At the PBEsol ΔSCF on r²SCAN+rVV10 geometries level, a surface Ru atom (bonded to 9 Ru, and to Cl of the adsorbate; 1.2 Å below the adsorbate-free surface's top heavy atom; one of 2 alike) beside intact adsorbed MoCl5 on Ru(0001) with a quarter monolayer of atomic oxygen adsorbed at hcp hollows in a (2×2) arrangement (coverage 0.99 per nm²) (remark: its lab check passed, but had no case like this; at best metastable, as a reacted form is lower) shows a BE(Ru 3d5/2) relative to the Fermi edge with single-line experimental calibration of 279.72 eV and a ΔBE(Ru 3d5/2) vs. the substrate peak of -0.27 eV.